Simulation summary

rVV10 run on titanium molybdenum telluride (TiMo3Te8) in Cm, neutral antisite Ti on the Mo sublattice (site 2 of 2), 24 atoms per supercell finished: electronic density of states near the Fermi level (within about 0.4 eV) = 0.507 states/eV per atom
DFT (r2SCAN) run on YPt9Ga2 in P4/mmm, neutral H interstitial, 24-atom cell finished: electronic density of states near the Fermi level (within about 0.4 eV) = 0.485 states/eV per atom